Simulation summary

Task: estimate the mBEEF result for a thin (010)-oriented layer of AgAu₅Sc₆ (approximately 7 Å thick, {110} in cubic notation).
Answer: density of states within about 0.2 eV of the Fermi level 0.935 states/eV per atom

Task: estimate the rVV10 result for an ultrathin sheet of Ge₂S₅Se₅Sn₃ (space group #8) (2 ML).
Answer: cleavage energy 0.41 J/m²

Q: What does DFT (LDA) give for neutral Asᵢ in As₃Rb₂ (space group #69) (supercell size: 30 atoms, chemical potential limit: As-rich) (remark: doubtful: it includes the strain energy of another functional's geometry)?
A: The formation energy is 0.84 eV.

Task: estimate the DFT-r2SCAN result for LaN₂Sn₃Y₅ (space group #44).
Answer: calculated band gap 0.00 eV

As measured, CdCu2GeSe4 (I-42m) has a band gap of 1.2 eV (α, stannite type).
Q: What does HSEsol give for stannite CdCu₂GeSe₄ (space group #121)?
A: The calculated band gap is 0.77 eV.

Q: What does DFT-HSE06 give for the (110) facet of Al₃Co₂Ti (space group #123) (6.0 Å thick) (remark: doubtful: it includes the strain energy of another functional's geometry)?
A: The surface energy is 2.32 J/m².

Q: What does DFT-PBEsol give for Al₈Si (space group #139)?
A: The density of states within about 0.4 eV of the Fermi level is 0.411 states/eV per atom.

Q: What does PET-MAD-S 1.6 (machine-learned potential) give for Ti_Sb in a sheet of Cu₂S₅Sb₂ (1-in-8 replacement) (remark: doubtful: the cells may differ in a second way, such as a distortion that only some of them made, so their differences needn't come from the stated change)?
A: The substitution energy is -4.14 eV.